Task: estimate the WC result for AsVO4 in I41/a (remark: doubtful: it includes the strain energy of another functional's geometry).
Answer: formation energy -1.7 eV/atom